Calculations on Ga3Al5O12 (space group Cm) with DFT (r2SCAN) yield a cell volume per atom of 10 Å³/atom.
With DFT (r2SCAN), we obtain for RaO (space group Fm-3m) a cell volume per atom of 24 Å³/atom.
With r²SCAN+rVV10, we obtain for LaGa3Te6 (space group C2/c, monoclinic) a cell volume per atom of 33 Å³/atom.
Calculations on Fe5Ga (space group Cmmm, orthorhombic) with DFT (r2SCAN) yield a cell volume per atom of 12 Å³/atom.
Calculations on Mn2SnO6 (space group P42/mnm) with DFT (r2SCAN) yield a cell volume per atom of 10 Å³/atom.
Calculations on Mg3VS4 (space group Cmmm, orthorhombic) with DFT (r2SCAN) yield a cell volume per atom of 17 Å³/atom.
Calculations on MnFe3BTe2Cl2 (space group P3m1, trigonal) with DFT (r2SCAN) yield a cell volume per atom of 20 Å³/atom.
With DFT (r2SCAN), we obtain for La5Nb2O12 (space group C2/m, monoclinic) a cell volume per atom of 16 Å³/atom.